How well do first-principles methods describe TaBe12 (I4/mmm)?

Band gap. Calculations give 0.00 eV with r²SCAN+rVV10, 0.00 eV with WC, 0.00 eV with PBEsol, 0.00 eV with LAK, 0.00 eV with r²SCAN, 0.00 eV with PBE, 0.00 eV with RPBE and 0.00 eV with LDA. Measurements give 0 eV (metallic, no gap).

Young's modulus. Calculations give 316.4 GPa with PET-OMat-S (machine-learned potential), 335 GPa with r²SCAN and 319.7 GPa with PBE. Measurements give 310 GPa (266 K).

Lattice constant c. Calculations give 4.199 Å with PBEsol, 4.205 Å with r²SCAN and 4.197 Å with PBE. Experiment gives 4.267 Å (ThMn12 type) and 4.247 Å (ThMn12 type, X-ray diffraction).

Density. Calculations give 4.29 g/cm³ with r²SCAN, 4.281 g/cm³ with PBEsol and 4.238 g/cm³ with PBE. In the lab it is 4.18 g/cm³ (tetragonal, theoretical density).

Lattice constant a. Calculations give 7.31 Å with PBE, 7.299 Å with PBEsol and 7.302 Å with r²SCAN. Experiment gives 7.322 Å (ThMn12 type, X-ray diffraction) and 7.334 Å (ThMn12 type).